Li8PbO6 [R-3] by DFT (r2SCAN) (remark: without LO-TO splitting) => top optical phonon 619 cm-1
GePtSe [Pca2_1, orthorhombic] by HSE06 + SOC => undoped Seebeck coefficient (600 K) -192 μV/K, undoped Seebeck coefficient (900 K) -130 μV/K
Bi6O12W [R-3, rhombohedral], electron transport by r²SCAN + SOC => highest power factor over relaxation time (300 K) 7.7 ×10¹⁰ W/(m K² s), highest power factor over relaxation time (600 K) 17 ×10¹⁰ W/(m K² s), highest power factor over relaxation time (900 K) 24 ×10¹⁰ W/(m K² s)
CaO5Sr4 [I4/m, tetragonal], mobile holes (h⁺) by HSE06 + SOC => Seebeck coefficient at 900 K (doping 1e+18 per cm³) 878 μV/K, Seebeck coefficient at 900 K (doping 1e+19 per cm³) 680 μV/K, Seebeck coefficient at 900 K (doping 1e+20 per cm³) 482 μV/K, Seebeck coefficient at 900 K (doping 1e+21 per cm³) 288 μV/K